DFT results

We ran GGA-PBEsol on monoclinic RbAgAu₂Se₂ (C2/m, #12) and found that its softest optical mode frequency at q = 0 (negative if unstable) is 39.69 1/cm, its direction-averaged optical dielectric constant is 6.729 and its polarization-averaged long-wavelength refractive index is 2.594.